bare Cu(110), reaction BuSH → SH* + C4H9* (BuSH = butanethiol), 1.08 nm² cell
functional: optB88-vdW//r2SCAN+rVV10
remark: not checked against measurements
ΔE_rxn (separated reactants → adsorbed products): -1.65 eV